## monoclinic HfO2(001) on amorphous SiO2, O vacancy (charge 0; 0.5 Å into the monoclinic HfO2 from the interface; nearest its centre are Si at 1.7 Å, Hf at 2.1 Å and O at 2.4 Å) in a stack
PBEsol on HSE06 geometries results
remark: atoms' shifts narrowly missed their lab check; one small model of the interface
defect-induced O 1s XPS binding energy shift in the initial-state approximation for the one atom of the higher-valued of 2 types located 2.7 Å from the center of the defect: 0.13 eV
defect-induced initial-state O 1s core-level shift for one atom 2.8 Å from the defect center: -0.01 eV
defect-induced initial-state Si 2p core-level shift for one atom 2.9 Å from the defect center: -0.22 eV
defect-induced ΔEB(O 1s) (initial state, one atom 2.9 Å from the defect center, lower of 2 distinct values there): -0.08 eV
defect-induced O 1s XPS binding energy shift in the initial-state approximation for the one atom of the higher-valued of 2 types located 2.9 Å from the center of the defect: 0.13 eV
defect-induced initial-state O 1s core-level shift for one atom 3.0 Å from the defect center: 0.11 eV

## SiO2 on Si(110), O vacancy (charge 0; 4.7 Å into the amorphous SiO2 from the interface; nearest its centre are Si at 1.1 Å, Si at 1.4 Å and O at 2.1 Å) in a stack
PBEsol on HSE06 geometries results
remark: atoms' shifts narrowly missed their lab check; one small model of the interface
defect-induced initial-state O 1s core-level shift for one atom 3.3 Å from the defect center: -0.02 eV
defect-induced initial-state Si 2p core-level shift for one atom 3.4 Å from the defect center: 0.03 eV
defect-induced initial-state Si 2p core-level shift for one atom 3.6 Å from the defect center: 0.03 eV
defect-induced initial-state O 1s core-level shift for one atom 3.6 Å from the defect center: -0.07 eV
defect-induced initial-state Si 2p core-level shift for one atom 3.7 Å from the defect center: -0.08 eV